r2SCAN meta-GGA run on Ga4ZrSc (No. 71) finished: CIE L* = 76, redness (a*) = 1, b* = -2, C* = 2
r2SCAN+rVV10 run on Tc2HgYO8 (No. 164) finished: ρ × λ (worst axis) = 135 ×10⁻¹⁶ Ω m², transport spin polarization P_t = 99 %
r2SCAN meta-GGA run on Fe25La2P12 (No. 55) finished: formation energy = -0.40 eV per atom
r2SCAN meta-GGA run on Rb3GaPb4 (Pmmn) finished: occupation n_6s per Pb atom = 1.7, centre of gravity of the occupied Pb 6s states with respect to the Fermi energy = -8.60 eV, occupation n_6p per Pb atom = 2.7, centre of gravity of the occupied Pb 6p states with respect to the Fermi energy = -2.19 eV
r2SCAN+rVV10 run on Rb2CdGaSb2 (Ibam) finished: electronic density of states at the Fermi level N(E_F) = 0.11 per eV per atom
r2SCAN+U run on MnCoSr2O6 (No. 139) finished: reflectivity (450 nm) = 27 %, reflectivity (550 nm) = 27 %, reflectivity (633 nm) = 26 %, reflectivity (650 nm) = 25 %
r2SCAN+U run on FeZnP2O7 (No. 2) finished: volume = 11.6 Å3/atom
r2SCAN+rVV10 run on Y6GeTe2Se3 (No. 12) finished: small-sphere absorption in water over the 400–700 nm range = 18 μm²/μm³, small-sphere absorption in water over the 700–1350 nm range = 19 μm²/μm³